Rb2ThCl4IBr in Cm (using the Cs2ThCl4IBr cell parameters) was studied in r2SCAN, where its calculated energy band gap equals 4.31 eV.

Within PBEsol, the Nb-Cu compound Nb2Cu in P4/nmm (using the Nb2Au cell parameters) is found to have a ρλ product along [001] of 14.42 10⁻¹⁶ Ω m².

Within PBEsol, Cd4Hg2STe5 in P3m1 is found to have a formation energy per atom of -0.30 eV per atom.

the molybdenum silicide Mo2Si in P-31m was studied in HSE06, where its mean density of states in a window of roughly ±0.2 eV centred on EF equals 0.351 states/eV per atom.

Ir4As4Se3S in R3 was studied in PBEsol, where its mh* (harmonic average over directions) equals 0.453 m₀, its Hill shear modulus equals 108.5 GPa, its Young's modulus E in the Hill approximation equals 270.4 GPa, its C11 equals 310.5 GPa and its C12 equals 94.82 GPa.

Within SCAN, IrNi in R-3m is found to have a mean density of states in a window of roughly ±0.2 eV centred on EF of 1.167 states/eV per atom and a Fermi-surface average of vF of 4.275 10⁵ m/s.

Within SOGGA11, the Sr-Ga-Sn compound SrGaSn3 in I4mm is found to have a volume of 30.2 Å³/atom.

Within HSE06, wurtzite GaAs in P63mc (+2.25% shear strain between [0001] and [11-20]) is found to have a lowest zone-centre optic mode frequency (negative when imaginary) of 61.14 cm^-1.